Simulation summary

gas-phase reaction Rh(CH2CHCHCH2)Cp → Rh(CH2CHCHCH2) + Cp | RPBE//PBE0-D3(BJ) (remark: not checked against measurements) | reaction enthalpy Δ_rH at T = 298 K: 365.0 kJ mol⁻¹
gas-phase reaction SeH(iBu) → SeH2 + Me2C=CH2 | ωB97M(2)//PBE0-D3(BJ) (remark: not checked against measurements) | reaction enthalpy ΔH_r at T = 298 K: 69.9 kJ mol⁻¹
gas-phase reaction RhF6 → RhF5 + F | ωB97M(2)//PBE0-D3(BJ) (remark: not checked against measurements) | reaction enthalpy Δ_rH at T = 298 K: 195.1 kJ mol⁻¹
the gas-phase protolysis MoCl4 + HI → MoCl3I + HCl | r2SCAN-D4//ωB97X-D3(BJ) (remark: the same calculation in ωB97M-V missed its lab check on transition metals' reaction enthalpies) | enthalpy change of the reaction at 298 K: -6.8 kJ mol⁻¹
exchange reaction RhCl(CO)₂(g) + Zn(C₂H₅)₂(g) → Rh(C₂H₅)(CO)₂(g) + Zn(C₂H₅)Cl(g) | CCSD(T)//ωB97X-D3(BJ) (remark: not checked against measurements) | enthalpy change of the reaction at 298 K: -95.2 kJ mol⁻¹
the gas-phase reaction Hf(N(CH3)2)4 → Hf(CH3NCH2)(N(CH3)2)2 + HN(CH3)2 | RPBE//PBE0-D3(BJ) (remark: not checked against measurements) | reaction enthalpy Δ_rH at T = 298 K: 198.4 kJ mol⁻¹
gas-phase oxidative addition of H₂O to RhCl(PF₃) to form RhH(OH)Cl(PF₃) | CCSD(T)//ωB97X-D3(BJ) (remark: the same calculation in ωB97M-V missed its lab check on transition metals' reaction enthalpies; a species has a lower, rearranged form) | enthalpy change of the reaction at 298 K: -43.9 kJ mol⁻¹
exchange reaction NiCl₂(g) + AlH₃(g) → NiHCl(g) + AlH₂Cl(g) | PW6B95-D3(BJ)//ωB97X-D3(BJ) (remark: not checked against measurements) | enthalpy change of the reaction at 298 K: -14.8 kJ mol⁻¹
the gas-phase reaction AlH2Cl → AlCl + H2 | optB88-vdW//PBE0-D3(BJ) (remark: not checked against measurements) | reaction enthalpy Δ_rH at T = 298 K: 54.7 kJ mol⁻¹
gas-phase reaction SiH3(NsBu2) + HF → SiH2F(NsBu2) + H2 | r2SCAN-D4//PBE0-D3(BJ) | reaction enthalpy ΔH_r at T = 298 K: -151.1 kJ mol⁻¹
gas-phase reaction MoF₆ + HCOOH → Mo(HCOO)F₅ + HF | PBE0-D3(BJ)//ωB97X-D3(BJ) (remark: the same calculation in ωB97M-V missed its lab check on transition metals' reaction enthalpies) | enthalpy change of the reaction at 298 K: 37.0 kJ mol⁻¹
the gas-phase addition MoO2F2 + Si2H6 → Mo(SiH3O)2F2 | CCSD(T)//ωB97X-D3(BJ) (remark: not checked against measurements) | enthalpy change of the reaction at 298 K: -101.2 kJ mol⁻¹
gas-phase reaction CH3NC(CH3)NCO → CH3NC(CH3)N + CO | CCSD(T)//PBE0-D3(BJ) (remark: not checked against measurements; the program warned about an electronic state; a species has a lower, rearranged form) | reaction enthalpy Δ_rH at T = 298 K: 330.6 kJ mol⁻¹
gas-phase reaction AlMeCl2 + NH3 → AlCl2(NH2) + CH4 | ωB97M-V//PBE0-D3(BJ) (remark: not checked against measurements) | reaction enthalpy ΔH_r at T = 298 K: -86.4 kJ mol⁻¹ | ΔG (298 K, 1 bar): -81 kJ mol⁻¹ | ΔG (500 K, 1 bar): -79 kJ mol⁻¹ | ΔG (700 K, 1 bar): -76 kJ mol⁻¹
gas-phase reaction MoH2Cp2 + SiH3OH → MoH(OSiH3)Cp2 + H2, second reactant: a molecular model of a lone silanol, in its smallest model; surface modeled: silica | r2SCAN-D4//ωB97X-D3(BJ) (remark: not checked against measurements) | enthalpy change of the reaction at 298 K: -5.1 kJ mol⁻¹
gas-phase reaction W(CH3)6 → W(CH2)(CH3)4 + CH4 | ωB97M(2)//PBE0-D3(BJ) (remark: not checked against measurements; a species has a lower, rearranged form) | reaction enthalpy Δ_rH at T = 298 K: -14.2 kJ mol⁻¹
gas-phase reaction Hf(CH3O)(MeCp)2(CH3) + Si(OH)(NH2)3 → Hf(OSi(NH2)3)(CH3O)(MeCp)(CH3) + MeCpH, second reactant: a molecular model of a silanol on nitride; surface modeled: silicon nitride; MeCpH: 1-methylcyclopentadiene | ωB97M-V//ωB97X-D3(BJ) (remark: not checked against measurements) | enthalpy change of the reaction at 298 K: -19.2 kJ mol⁻¹ | reaction Gibbs energy Δ_rG at 100 °C and 1 bar: -26.1 kJ mol⁻¹ | reaction Gibbs energy Δ_rG at 200 °C and 1 bar: -26.7 kJ mol⁻¹ | reaction Gibbs energy Δ_rG at 300 °C and 1 bar: -27.0 kJ mol⁻¹ | reaction Gibbs energy Δ_rG at 400 °C and 1 bar: -27.0 kJ mol⁻¹
gas-phase reaction PH2(NHtBu) → PH2(NH2) + Me2C=CH2 | ωB97M(2)//PBE0-D3(BJ) (remark: not checked against measurements) | reaction enthalpy ΔH_r at T = 298 K: 74.4 kJ mol⁻¹
gas-phase ligand exchange Al(CH3CH(CH3)O)(CH3)2 + AlCl3 → Al(CH3)2Cl + Al(CH3CH(CH3)O)Cl2 | PW6B95-D3(BJ)//ωB97X-D3(BJ) (remark: not checked against measurements) | enthalpy change of the reaction at 298 K: -16.8 kJ mol⁻¹
gas-phase reaction SiCl2(CH3)2 → SiCl2CH3 + CH3 | PBE0-D3(BJ) (remark: not checked against measurements) | reaction enthalpy Δ_rH at T = 298 K: 377.0 kJ mol⁻¹ | reaction entropy ΔS at T = 298 K and p = 1 bar: 170 J/(mol K)
exchange reaction Nb(CH₃)₃Cl₂(g) + AlH₃(g) → NbH(CH₃)₃Cl(g) + AlH₂Cl(g) | CCSD(T)//ωB97X-D3(BJ) (remark: not checked against measurements) | enthalpy change of the reaction at 298 K: 3.5 kJ mol⁻¹
gas-phase reaction GaEt3 + H2O → GaEt2(OH) + C2H6 | ωB97M(2)//PBE0-D3(BJ) (remark: not checked against measurements) | reaction enthalpy ΔH_r at T = 298 K: -92.5 kJ mol⁻¹
gas-phase reaction Si(OH)(OtBu)3 → Si(OH)2(OtBu)2 + Me2C=CH2 | r2SCAN-D4//PBE0-D3(BJ) (remark: not checked against measurements) | reaction enthalpy ΔH_r at T = 298 K: 65.3 kJ mol⁻¹
the gas-phase reaction GeH3(vinyl) → GeH2 + C2H4 | ωB97M(2)//PBE0-D3(BJ) (remark: not checked against measurements) | reaction enthalpy ΔH_r at T = 298 K: 141.8 kJ mol⁻¹